AgInPb5 in P4/mmm | HISS+SOC | mean density of states in a window of roughly ±0.2 eV centred on E_F: 0.383 states/eV per atom